At the r²SCAN+rVV10 level, Ge2Sb2SeS4 [Cm] (remark: doubtful: it includes the strain energy of another functional's geometry) shows a formation enthalpy of -0.23 eV per atom.
According to PBEsol, Ni2InSb [Pmn21] has a formation enthalpy of -0.19 eV per atom.
At the PBE level, CuNiSe2 [P3m1] (remark: doubtful: it includes the strain energy of another functional's geometry) shows a formation enthalpy of -0.11 eV per atom.
According to PBEsol, GePb2SiC3Sn [P1] has a formation enthalpy of 0.84 eV per atom.